First-principles data

r2SCAN+rVV10 run on CsBr3 (cesium tribromide) in Pnma, orthorhombic finished: shear modulus = 3.9 GPa, Young's modulus = 10.6 GPa, Poisson ratio = 0.36, density = 4.08 g/cm³, hydrostatic bulk modulus = 12.1 GPa, universal anisotropy index = 2.3
r2SCAN run on V2MoRh9 in R3m, rhombohedral finished: shear modulus = 149 GPa, Young's modulus = 380 GPa, Poisson ratio = 0.28, density = 11.4 g/cm³, hydrostatic bulk modulus = 284 GPa, universal anisotropy index = 0.17